GLLB-SC gives lithium aluminate [P63/mmc] a calculated band gap Eg of 7.55 eV. hybrid DFT (HSE06) predicts that NbPd2 [Immm] (biaxially strained by +2.4% in the (001) plane) has a DOS near EF (about ±0.2 eV) of 0.492 states/eV per atom, an average Fermi velocity of 6.517 10⁵ m/s, an energy relative to the unstrained structure of 19.64 meV/atom and an average in-plane normal stress (+ tensile, − compressive) of 8.264 GPa.